PBEsol on rescaled r2SCAN geometries run on Ti₂AlC (P6₃/mmc), Ar bound to the C vacancy (remark: not checked against measurements) finished: common logarithm of the vacancy content per matrix atom that puts half of the Ar in Ar–vacancy complexes at 100 °C = -9.1, common logarithm of the vacancy content per matrix atom that puts half of the Ar in Ar–vacancy complexes at 400 °C = -5.2, common logarithm of the vacancy content per matrix atom that puts half of the Ar in Ar–vacancy complexes at 800 °C = -3.4
PBEsol on rescaled r2SCAN geometries run on cobalt disilicide (CoSi₂) (Fm3̄m), Ar bound to the Co vacancy (remark: not checked against measurements) finished: common logarithm of the vacancy content per matrix atom that puts half of the Ar in Ar–vacancy complexes at 100 °C = -18.9, common logarithm of the vacancy content per matrix atom that puts half of the Ar in Ar–vacancy complexes at 400 °C = -10.3, common logarithm of the vacancy content per matrix atom that puts half of the Ar in Ar–vacancy complexes at 800 °C = -6.3